When TiVGa5 in Pmc21, orthorhombic is calculated with PET-OMAD-S (machine-learned potential), the ΔE_f is -0.33 eV per atom.
We ran PBE+D3(BJ) on InGaSe2 in P-6m2 and found that its ΔE_f is -0.50 eV per atom.
When ordered Sn0.625Si0.375 in P3m1, trigonal is calculated with SevenNet-l3i5 (machine-learned potential), the ΔE_f is 0.17 eV per atom.
We ran PBE+D3(BJ) on Zn7SSe6 in Imm2, orthorhombic and found that its ΔE_f is -0.62 eV per atom.
When Zn3Sb2P4 in P-43m, cubic is calculated with GGA-PBEsol, the ΔE_f is 0.21 eV per atom.
We ran revPBE+D3(BJ) on Mg3Ag13 in P4mm (remark: doubtful: it includes the strain energy of another functional's geometry) and found that its ΔE_f is -0.13 eV per atom.
When HfV3N4 in Pm-3m, cubic is calculated with GGA-PBEsol, the ΔE_f is -1.25 eV per atom.
We ran LDA on GaAlSb2 in F-43m and found that its ΔE_f is -0.13 eV per atom.